Computed values

* Cd2MgWO6 (#14): DFT (r2SCAN) mean distance from the Cd site to its 8 nearest neighbours 2.484 Å